First-principles data

Sc2AsS (space group R-3m), spin-orbit: if heavy by r2SCAN -> logarithmic mean energy of the phonons that couple 23.5 meV, product of λ and the phonons' mean square energy in r2SCAN, with any correction for spin-orbit coupling 208 meV²